Simulation summary

| Compound | Symmetry | Case | Functional | Average strain perpendicular to the loading direction [%] |
|---|---|---|---|---|
| B3NP2 | P3m1 | +0.75% uniaxial strain along [11-20] | PBE | -0.140 |
| AlIn | P4/mmm, tetragonal | uniaxial [001] strain of +4.5% | PBE | -1.786 |